Simulation summary

With HSE06 ΔSCF, we obtain for a Zr atom (bonded to 6 O at 2.10 to 2.30 Å and 1 Cl at 2.42 Å; bonded to the added Cl; 1.7 Å into the orthorhombic Hf0.5Zr0.5O2 from the interface) at an O vacancy with added Cl (charge 0; spin moment 1 μB; 0.6 Å into the orthorhombic Hf0.5Zr0.5O2 from the interface) in a stack of orthorhombic Hf0.5Zr0.5O2(100) on amorphous SiO2 (remark: atoms' shifts narrowly missed their lab check; one small model of the interface; the alloy is an ordered stand-in; the mean of any spin-split line) a Zr 3d core-level binding-energy shift relative to the mean line inside the defect-free orthorhombic Hf₀.₅Zr₀.₅O₂ of -2.07 eV.
Calculations on a Zr atom (bonded to 7 O at 2.00 to 2.57 Å; 4.2 Å from the defect's centre; 2.9 Å into the amorphous ZrO2 from the interface) at interstitial H (charge -1; 3.1 Å into the amorphous ZrO2 from the interface) in a stack of amorphous ZrO2 on amorphous SiO2 with HSE06 ΔSCF (remark: atoms' shifts narrowly missed their lab check; one small model of the interface) yield a Zr 3d BE shift (reference: mean peak position inside the amorphous ZrO₂, defect absent) of -0.35 eV.
Calculations on a Zr atom (bonded to 6 O at 2.00 to 2.64 Å and 1 Al at 2.89 Å; 1.8 Å from the defect's centre; 0.3 Å into the amorphous ZrO2 from the interface) at an O vacancy (charge 0; 0.5 Å into the amorphous Al2O3 from the interface) in a stack of amorphous ZrO2 on amorphous Al2O3 with r2SCAN ΔSCF on HSE06 geometries (remark: atoms' shifts narrowly missed their lab check; one small model of the interface) yield a ΔEB(Zr 3d) relative to the same atom in the defect-free system of -0.78 eV.